{"compound": "bare W(110) surface", "system": "reaction HfCp(NMe2)3 → C11H22HfN3* + H* (by C-H scission; HfCp(NMe2)3 = (cyclopentadienyl)tris(dimethylamido)hafnium) at a full inhibitor layer of ethanethiol (bound by EtSH → C2H5S* + ½ H2; 6.1 per nm²), 1.48 nm² surface unit cell, gas-phase pressure of 10 Pa", "method": "transition-state theory on optB88-vdW//r2SCAN+rVV10", "remark": "not checked against measurements; a product has no bond to the surface, and might desorb; an unconfirmed saddle; with estimated vibrations", "log10 of the reverse rate constant in s⁻¹ (250 °C)": -4.6}
{"compound": "reaction H2O2 + Hf(OH)3(OAl(OH)2(H2O)) → Hf(OH)3(OOH) + Al(OH)3(H2O) in aqueous solution", "system": "undissociated solutes at 1 mol L⁻¹ in pure water, no explicit solvent molecules", "method": "r2SCAN-D4/SMD//B3LYP-D4", "remark": "checked against only a few measurements", "Gibbs energy of reaction at 25 °C [kJ/mol]": 9.5}